Calculated properties

Formula & Space group & System & Functional & Defect formation energy [eV] \\
\hline
Cl6 Li1 Na2 Sc1 & R3, #146 & neutral missing chlorine atom ($\mathrm{v_{Cl}}$) (site 1 of 2), 40-atom supercell, elemental reference states & DFT (r2SCAN) & 4.4 \\
In5 Rh2 Zn1 & P4$_{2}$/m, #84 & neutral missing rhodium atom ($\mathrm{v_{Rh}}$), 32-atom supercell, elemental reference states & PET-OMAD-S (machine-learned potential) & 1.7 \\